DFT results

When Mg3Sb [Pm-3m] is calculated with r²SCAN, the phonon-limited resistivity at 300 K along the best direction in r2SCAN is 8.71 μΩ cm, the ratio of the highest to the lowest resistivity by direction in r2SCAN is 1, the phonon-limited resistivity at 77 K by Ziman's formula in r2SCAN is 1.53 μΩ cm, the rise of the phonon-limited resistivity with temperature at 300 K in r2SCAN is 0.357 % per K, the Drude lifetime of the electrons at 300 K is 12.7 fs and the plasma energy in r2SCAN is 6.65 eV.
We ran r²SCAN on cubic PaPt₅ [F4̄3m] and found that its volume is 17 Å³ per atom.
We ran r²SCAN on KNaLuF5 [C2221] and found that its electronic permittivity is 2.07.
We ran r2SCAN+rVV10 on tetragonal YC2 [I4/mmm] and found that its least plasma energy over polarisations is 6.46 eV, its share of sunlight that a flat surface absorbs is 12 %, its plasmonic quality −ε1/ε2 at 633 nm is 11.01, its reflectance at 633 nm is 94 %, its transmittance of daylight through a film 10 nm thick is 83 % and its contrast of the reflectance between polarisations at 633 nm is 3 points.
We ran Boltzmann equation in PET-MAD, on a structure that the potential relaxed and DFT didn't on Na2BaCdSb2 [Pmc21] (temperature: 300) and found that its share of the lattice thermal conductivity that is tunnelling between modes at 300 K by the Boltzmann equation in a learned potential is 30 %, its share of the heat-carrying phonons' scattering that is by four-phonon collisions at 300 K by the Boltzmann equation in a learned potential is 14 % and its free path beyond which half of the heat is carried at 300 K by the Boltzmann equation in a learned potential is 6.5 nm.
When tetragonal La₂MgO₄ [I4/mmm] is calculated with PBE0, the band gap by PBE0 is 4.55 eV.
When trigonal Zr₂NBr₂ [P3̄m1] is calculated with r2SCAN, for the best-conducting or the mean polarisation, the energy of the lowest plasmon for the best-conducting or the mean polarisation is 20.18 eV.
We ran r2SCAN+rVV10 on orthorhombic Ra₂Ag₂Pb [Immm] and found that its density is 8.76 g/cm³, its cohesive energy is 2.91 eV/atom and its states at Fermi level is 0.209 per eV per atom.